Calculated properties

compound; symmetry; case; method; near-Fermi-level density of states (DOS, window half-width ≈ 0.4 eV) [states/eV per atom]
Ta3Ru2Al; P4/mmm; neutral Ta vacancy (next to 4 Al, 4 Ru and 4 Ta), 24-atom cell; DFT (PBEsol); 0.744
ZrNbRu2 intermetallic; Fm-3m; neutral Zr antisite on the Ru site, calculated in a cell of 32 atoms; BEEF-vdW; 0.816
Sc8SnSb5 (scandium tin antimonide); I-4; -; optPBE-vdW; 0.961
CuO2SSr2; Immm; -; r2SCAN meta-GGA; 0.140